Calculated properties

Q: What does PBE give for ordered In₀.₅Ga₀.₅N (Pmc2₁) (-1% uniaxial strain along [001]) (remark: doubtful)?
A: The tension-positive uniaxial stress is -2.216 GPa.

Q: What does RPBE give for CuAu-ordered In₀.₅Ga₀.₅Sb (remark: without LO-TO splitting)?
A: The highest optical phonon frequency at Γ is 184 cm⁻¹.